Relaxed structures from a DFT study of a free-standing 3.9 nm thick (100) film of PtAl (P213); 32 atomic layers, both faces Al/Pt-terminated and cut 0.92 Å above the next Al/Pt layer

They can include metastable forms, forms that only their symmetry keeps from distorting, and reference structures, such as a clean host or a free molecule. Many lattices were held, and may come from another functional.

A film (32 Al and 32 Pt atoms), relaxed in PBEsol:
64
Lattice="4.8774 0 0 0 4.8774 0 0 0 52.5" pbc="T T F"
Pt 0.762 0.742 7.72
Al 1.651 3.123 7.671
Al 3.196 0.789 8.364
Pt 4.088 3.225 8.475
Al 0.736 1.709 10.02
Pt 1.706 4.126 10.046
Pt 3.181 1.675 10.889
Al 4.126 4.126 10.892
Pt 0.759 0.762 12.42
Al 1.694 3.195 12.44
Al 3.206 0.757 13.328
Pt 4.132 3.191 13.325
Pt 1.689 4.127 14.843
Al 0.76 1.681 14.859
Pt 3.194 1.685 15.764
Al 4.121 4.116 15.763
Pt 0.755 0.749 17.273
Al 1.683 3.195 17.284
Al 3.203 0.76 18.197
Pt 4.128 3.19 18.201
Al 0.761 1.681 19.715
Pt 1.688 4.127 19.702
Pt 3.191 1.688 20.636
Al 4.117 4.118 20.629
Pt 0.752 0.75 22.135
Al 1.678 3.198 22.146
Al 3.199 0.759 23.06
Pt 4.126 3.189 23.069
Al 0.761 1.679 24.577
Pt 1.687 4.126 24.569
Pt 3.191 1.688 25.5
Al 4.117 4.118 25.492
Pt 0.752 0.751 27
Al 1.678 3.198 27.008
Al 3.199 0.76 27.923
Pt 4.126 3.19 27.931
Al 0.761 1.68 29.44
Pt 1.687 4.127 29.431
Pt 3.191 1.688 30.365
Al 4.117 4.119 30.354
Pt 0.753 0.751 31.864
Al 1.678 3.199 31.871
Al 3.2 0.758 32.785
Pt 4.127 3.189 32.798
Al 0.764 1.678 34.303
Pt 1.689 4.126 34.299
Pt 3.194 1.69 35.227
Al 4.121 4.121 35.216
Pt 0.756 0.753 36.736
Al 1.682 3.2 36.737
Al 3.199 0.758 37.641
Pt 4.128 3.189 37.657
Al 0.767 1.682 39.172
Pt 1.694 4.125 39.175
Pt 3.197 1.677 40.08
Al 4.133 4.121 40.06
Pt 0.743 0.763 41.611
Al 1.687 3.19 41.608
Al 3.175 0.729 42.48
Pt 4.145 3.19 42.454
Pt 1.65 4.091 44.025
Al 0.758 1.65 44.136
Pt 3.201 1.696 44.78
Al 4.09 4.194 44.829

A film (32 Al and 32 Pt atoms), relaxed in r2SCAN:
64
Lattice="4.8774 0 0 0 4.8774 0 0 0 52.5" pbc="T T F"
Pt 0.779 0.763 7.677
Al 1.661 3.137 7.655
Al 3.206 0.789 8.35
Pt 4.093 3.232 8.443
Al 0.735 1.701 9.996
Pt 1.695 4.117 10.032
Pt 3.185 1.662 10.867
Al 4.123 4.115 10.878
Pt 0.758 0.764 12.413
Al 1.689 3.192 12.428
Al 3.202 0.755 13.32
Pt 4.123 3.194 13.311
Pt 1.683 4.122 14.84
Al 0.757 1.682 14.853
Pt 3.197 1.683 15.755
Al 4.119 4.118 15.759
Pt 0.758 0.755 17.273
Al 1.681 3.196 17.281
Al 3.201 0.759 18.195
Pt 4.122 3.195 18.193
Al 0.759 1.681 19.713
Pt 1.682 4.122 19.704
Pt 3.195 1.682 20.629
Al 4.117 4.118 20.629
Pt 0.758 0.756 22.139
Al 1.679 3.198 22.144
Al 3.2 0.759 23.06
Pt 4.121 3.194 23.063
Al 0.761 1.68 24.576
Pt 1.684 4.122 24.573
Pt 3.197 1.683 25.495
Al 4.119 4.118 25.492
Pt 0.758 0.756 27.005
Al 1.68 3.198 27.008
Al 3.2 0.759 27.924
Pt 4.122 3.194 27.927
Al 0.761 1.68 29.44
Pt 1.682 4.122 29.437
Pt 3.196 1.683 30.361
Al 4.118 4.118 30.356
Pt 0.756 0.756 31.871
Al 1.678 3.198 31.871
Al 3.198 0.758 32.787
Pt 4.12 3.194 32.796
Al 0.762 1.679 34.305
Pt 1.683 4.122 34.307
Pt 3.197 1.684 35.227
Al 4.12 4.12 35.219
Pt 0.758 0.756 36.745
Al 1.68 3.198 36.741
Al 3.196 0.756 37.647
Pt 4.122 3.194 37.66
Al 0.763 1.683 39.18
Pt 1.685 4.122 39.189
Pt 3.197 1.675 40.087
Al 4.128 4.124 40.072
Pt 0.747 0.776 41.633
Al 1.684 3.202 41.622
Al 3.174 0.738 42.504
Pt 4.134 3.199 42.468
Al 0.767 1.649 44.15
Pt 1.654 4.084 44.057
Pt 3.218 1.675 44.823
Al 4.1 4.179 44.845
